Li₂PbO₃ (lithium metaplumbate) (Cmc2₁) by DFT (PBEsol) => theoretical density 5.967 g/cm^3, mean distance to the closest neighbouring atom 1.971 angstrom, lattice parameter a 10.25 angstrom, unit-cell edge length b 5.632 angstrom, lattice parameter c 5.189 angstrom, mean bond length between the Pb site and its 4 nearest neighbours 2.094 angstrom
Al1 Ba1 Ga1 Te4 (I222) by DFT (LDA) => m_h* (harmonic average over directions) 0.288 mₑ
C6 Si5 Ta1 (R3) by PET-OMAD-S (machine-learned potential) => Hill shear modulus 127.0 GPa, Young's modulus (Voigt–Reuss–Hill average) 315.1 GPa, C11 391.3 GPa, C12 130.1 GPa, C13 105.1 GPa, C33 360.9 GPa
TaVO5 (P21/m) by PBE+D3(BJ) => lattice parameter a 6.476 angstrom, unit-cell edge length b 3.754 angstrom, lattice parameter c 6.998 angstrom, theoretical density 6.089 g/cm^3, mean distance to the closest neighbouring atom 1.794 angstrom, conventional unit-cell parameter β 90.45 degrees